Simulation summary

crystal, system, method, remark, result
(101) surface of α-cristobalite SiO2 with 4.9 Q³ silanols/nm², "band of the rock of CH3 bonded to C (the 2nd highest in wavenumber of 4 such; 4 modes per cell) at the reacting site after the step O-H* + Mo(NtBu)2(NMe2)2 → O-Mo(NtBu)2(NMe2)* + HNMe2, in-plane cell area of 1.6 nm²", DFT (PBEsol), "not checked against measurements; the product may have lower forms; rough, from few k-points", "infrared intensity (per cell, summed over both in-plane directions) 5.9 km/mol"
bare β-Si3N4(0001), "band of the antisymmetric Si-N stretch of N bonded to Hf and two Si (3 modes per cell) at the reacting site after the step HfCl4 → HfCl3* + Cl*, 1.5 nm² cell", r²SCAN+rVV10, not checked against measurements; the product may have lower forms, "infrared intensity (per cell, field normal to the surface) 53 km/mol"